Computed values

When SnPb4Ge5 in Imm2 is calculated with DFT (LDA) (remark: doubtful: it includes the strain energy of another functional's geometry), the energy of formation is 0.24 eV per atom.
When Pb3HfTi2O9 in P4mm is calculated with SevenNet-l3i5 (machine-learned potential), the energy of formation is -2.39 eV per atom.
We ran DFT-PBEsol on Ta2NbC3 in P-6m2 and found that its energy of formation is -0.44 eV per atom.
When CoNiSnS4 in Cm is calculated with DFT (r2SCAN) (remark: doubtful: it includes the strain energy of another functional's geometry), the energy of formation is -0.42 eV per atom.